First-principles data

Within an optimally tuned hybrid (PBE-based), orthorhombic BaSbF₅ (space group Pbcm) is found to have a tuned short-range Hartree–Fock exchange fraction of 47.7 % and a Wannier function spread (tuning orbital) of 4.09 Å². Within an optimally tuned hybrid (PBE-based), cubic lutetia (space group Ia3̄) is found to have a tuned short-range Hartree–Fock exchange fraction of 28.6 % and a Wannier function spread (tuning orbital) of 1.14 Å². weberite strontium pyroantimonate was studied in an optimally tuned hybrid (PBE-based), where its tuned short-range Hartree–Fock exchange fraction equals 28.0 % and its Wannier function spread (tuning orbital) equals 1.10 Å². Within an optimally tuned hybrid (PBE-based), monoclinic Mo₂YSbO₉ (space group C2/c) is found to have a tuned short-range Hartree–Fock exchange fraction of 24.2 % and a Wannier function spread (tuning orbital) of 0.99 Å².